At the DFT (PBEsol) level, tetragonal ScB4N5 in I-4m2 shows a heat of formation of -1.02 eV per atom.

According to DFT (LDA), ZrWN2 in P-6m2 (remark: doubtful: it includes the strain energy of another functional's geometry) has a heat of formation of -1.34 eV per atom.

At the r²SCAN+D3(BJ)-ATM level, tetragonal Y2VPO8 in I-4m2 (remark: doubtful: it includes the strain energy of another functional's geometry) shows a heat of formation of -3.32 eV per atom.

According to vdW-DF-cx, Ti3Se5Te in P3m1 (remark: doubtful: it includes the strain energy of another functional's geometry) has a heat of formation of -1.13 eV per atom.

At the PET-OMAD-S (machine-learned potential) level, trigonal Cd2ZrN2 in P-3m1 shows a heat of formation of -0.61 eV per atom.

According to hybrid DFT (HSE06), tetragonal TeSe2 in P4_12_12 has a heat of formation of 0.14 eV per atom.

At the DFT (r2SCAN) level, Ba2CaMoO6 in C2/m shows a heat of formation of -2.95 eV per atom.

According to DFT (PBEsol), tetragonal Ag2CdSnSe4 in I-42m has a heat of formation of -0.29 eV per atom. Experiment gives Ag2CdSnSe4 (orthorhombic, Cmc21) a formation enthalpy of -300.8 kJ/mol (298 K, EMF).

At the vdW-DF-cx level, BaSrCaFeS6 in F-43m (remark: doubtful: it includes the strain energy of another functional's geometry) shows a heat of formation of -1.40 eV per atom.

According to DFT (LDA), tetragonal NbCu4 in I4/m has a heat of formation of 0.12 eV per atom.

At the MS2 level, triclinic Na2InSbI3Br3 in P1 (remark: doubtful: it includes the strain energy of another functional's geometry) shows a heat of formation of -0.95 eV per atom.

At the PET-OMAD-S (machine-learned potential) level, orthorhombic MgHg2Te3 in Cmc2_1 shows a heat of formation of -0.35 eV per atom.

According to MACE-MPA-0 (machine-learned potential), Sc2TiS4 in Cmmm has a heat of formation of -1.76 eV per atom.

According to DFT (r2SCAN), cubic CaCd3 in Pm-3m has a heat of formation of -0.23 eV per atom. Experiment gives CaCd3 (phase not stated) a formation enthalpy of -30 kcal/mol, or -0.325 eV/atom (298 K).

According to DFT (PBEsol), tetragonal ZrSi3C4 in P-4m2 has a heat of formation of -0.06 eV per atom.

At the DFT (r2SCAN) level, monoclinic MgV2S2O4 in C2/m shows a heat of formation of -2.05 eV per atom.